Simulation summary

Cs4SnTe4 (cesium tin telluride) (space group I-42m, No. 121), (110) facet by r2SCAN+rVV10 => ionization potential 3.9 eV
C28H26O4N8S14(001) (space group P-1, No. 2) by r2SCAN+rVV10 => ionization potential 6.2 eV
Ca2CrH6 (calcium chromium hydride) (space group Fm-3m, No. 225), (111) facet by r²SCAN => ionization potential 1.9 eV
MgTe (magnesium telluride) (space group P6_422, No. 181), (10-12) facet by r2SCAN+rVV10 => ionization potential 5.4 eV
ScOBr (scandium oxybromide) (space group Pmmn, No. 59), (001) facet by r2SCAN+D4 => ionization potential 7.6 eV
Fr2AgBiBr6 (francium silver bismuth bromide) (space group Fm-3m, No. 225), (111) facet by r²SCAN => ionization potential 5.8 eV
Na2BeO2 (sodium beryllate) (space group I-42d, No. 122), (103) facet by r²SCAN => ionization potential 3.4 eV
BiGaCl6 (bismuth gallium chloride) (space group Cm, No. 8), (010) facet by r2SCAN+rVV10 => ionization potential 8.1 eV
CsAgI2 (cesium silver iodide) (space group I4/mcm, No. 140), (101) facet by r²SCAN => ionization potential 5.3 eV
Th3OsH4O4 (space group P4/mmm), (101) surface by r2SCAN+rVV10 => ionization potential 3.1 eV
Ca2NbMoO6 (calcium niobium molybdenum oxide) (space group P2_1/c, No. 14), (11-2) facet by r²SCAN => ionization potential 3.8 eV
MgPt3O4 (magnesium platinum oxide) (space group Cmmm, No. 65), (021) facet by r²SCAN => ionization potential 5.2 eV
S (sulfur) (space group Pnnm, No. 58), (101) facet by r2SCAN+rVV10 => ionization potential 6.2 eV
Sr2Al2SiO7(201) (space group P-42_1m, No. 113) by r²SCAN => ionization potential 6.0 eV
LiB3C3N2(001) (space group Pnma, No. 62) by r²SCAN => ionization potential 3.0 eV
C21N(001) (space group P-1, No. 2) by r²SCAN => ionization potential 3.7 eV